Within PET-OMat-S (machine-learned potential), orthorhombic Ga₅PAs₂Sb₂ [Imm2] is found to have a lowest optical phonon at the zone centre (negative if imaginary) of 53.08 cm⁻¹.
Within DFT-PBEsol, orthorhombic GaZnHfMg [Pmmm] is found to have a lowest optical phonon at the zone centre (negative if imaginary) of 117.8 cm⁻¹.
Within DFT-PBEsol, hexagonal Sn₂Al₃RuZr₃ [P-62m] is found to have a lowest optical phonon at the zone centre (negative if imaginary) of 98.36 cm⁻¹, a resistivity from phonons at 300 K (in the basal plane) of 82.61 μΩ cm, a resistivity from phonons at 300 K (along c) of 89.00 μΩ cm, an electron-phonon coupling constant λ of 0.585 and an electrons' mean free path at 300 K of 2.864 nm.
chalcopyrite GaAgS₂ (+1.5% (110) biaxial strain) was studied in DFT-PBEsol, where its lowest optical phonon at the zone centre (negative if imaginary) equals 36.82 cm⁻¹.
trigonal BiLiH₆ [P312] was studied in HISS+SOC, where its lowest optical phonon at the zone centre (negative if imaginary) equals 220.1 cm⁻¹.
Within DFT (LDA), tetragonal PdNaCsH₂ [I4mm] is found to have a lowest optical phonon at the zone centre (negative if imaginary) of -28.40 cm⁻¹.
cubic Al₃Fe₅ [Im-3m] was studied in EAM (force field), where its lowest optical phonon at the zone centre (negative if imaginary) equals 118.3 cm⁻¹.
tetragonal CdAuAgSiS₄ [I-4] was studied in DFT-r2SCAN, where its lowest optical phonon at the zone centre (negative if imaginary) equals -36.65 cm⁻¹.
rhombohedral Ga₆BAs₇ [R3m] was studied in DFT-r2SCAN, where its lowest optical phonon at the zone centre (negative if imaginary) equals 38.31 cm⁻¹.
trigonal RuLiF₆ [P312] was studied in DFT-HSE06, where its lowest optical phonon at the zone centre (negative if imaginary) equals 119.6 cm⁻¹.
Within DFT-PBEsol, Cd2SnGeN4 [I-4] is found to have a lowest optical phonon at the zone centre (negative if imaginary) of 105.7 cm⁻¹.
Within DFT-PBEsol, tetragonal AlZn₂Sc [P4/mmm] is found to have a lowest optical phonon at the zone centre (negative if imaginary) of 118.0 cm⁻¹, a resistivity from phonons at 300 K (in the basal plane) of 15.94 μΩ cm, a resistivity from phonons at 300 K (along c) of 12.57 μΩ cm, an electron-phonon coupling constant λ of 0.449 and an electrons' mean free path at 300 K of 6.567 nm.
B1 AlN (-1.2% (001) biaxial strain) was studied in DFT-PBEsol, where its lowest optical phonon at the zone centre (negative if imaginary) equals 418.1 cm⁻¹, its mean electronic relative permittivity equals 5.123, its long-wavelength refractive index (mean over directions) equals 2.263 and its birefringence (extraordinary less ordinary index) equals 0.024. As measured, unstrained AlN (P63mc) has an electronic permittivity of 4.6 and a refractive index of 2.154 (at 589 nm).
orthorhombic NbLa₃O₇ [Cmcm] was studied in DFT-PBEsol, where its lowest optical phonon at the zone centre (negative if imaginary) equals -47.30 cm⁻¹, its mean electronic relative permittivity equals 5.153 and its long-wavelength refractive index (mean over directions) equals 2.270.
Within DFT-PBEsol, 21R-SiC (+2.4% [1-100] uniaxial strain) is found to have a lowest optical phonon at the zone centre (negative if imaginary) of 121.2 cm⁻¹, a mean electronic relative permittivity of 7.226 and a long-wavelength refractive index (mean over directions) of 2.688. Experiment gives unstrained SiC (6H, P63mc) a refractive index of 2.8 (at 400 nm). Experiment gives unstrained SiC (phase not stated) an electronic permittivity of 6.7 (table mostly at 300 K).
Within DFT-PBEsol, tetragonal Co₃TaTi₄ [P4/mmm] (+1.6% axial strain along [110] at fixed cross-section) is found to have a lowest optical phonon at the zone centre (negative if imaginary) of 64.31 cm⁻¹.
monoclinic Ni₂Cu₃ [C2/m] (same cell size and shape as Mo₃Ni₂) was studied in SevenNet-l3i5 (machine-learned potential), where its lowest optical phonon at the zone centre (negative if imaginary) equals -41.88 cm⁻¹.
Within DFT-PBEsol, hexagonal Cu₂Si [P-62m] is found to have a lowest optical phonon at the zone centre (negative if imaginary) of 88.28 cm⁻¹, a resistivity from phonons at 300 K (in the basal plane) of 14.81 μΩ cm, a resistivity from phonons at 300 K (along c) of 15.68 μΩ cm, an electron-phonon coupling constant λ of 0.298 and an electrons' mean free path at 300 K of 12.05 nm.
cubic CdNi₄Yb [F-43m] (-3% (111) biaxial strain) was studied in DFT-PBEsol, where its lowest optical phonon at the zone centre (negative if imaginary) equals 128.6 cm⁻¹.
Within DFT-HSE06, Cu2MnSiSe2Te2 [Fmm2] is found to have a lowest optical phonon at the zone centre (negative if imaginary) of 49.88 cm⁻¹.
Within PET-MAD-S 1.6 (machine-learned potential), monoclinic Sn₂PbMgTe₄ [P2/m] (+4.5% (001) biaxial strain) is found to have a lowest optical phonon at the zone centre (negative if imaginary) of -44.49 cm⁻¹.
Within PET-MAD-S 1.6 (machine-learned potential), tetragonal PbZnAuCuSe₄ [I-4] is found to have a lowest optical phonon at the zone centre (negative if imaginary) of 21.81 cm⁻¹.
Within DFT-r2SCAN, tetragonal VGaO₄ [I4₁/amd] (same cell size and shape as ScVO₄) is found to have a lowest optical phonon at the zone centre (negative if imaginary) of -97.26 cm⁻¹, a mean electronic relative permittivity of 5.008, a long-wavelength refractive index (mean over directions) of 2.238 and a birefringence (extraordinary less ordinary index) of 0.053.
orthorhombic TiZrHf₂N₄ [Pmm2] was studied in SevenNet-0 (machine-learned potential), where its lowest optical phonon at the zone centre (negative if imaginary) equals -33.46 cm⁻¹.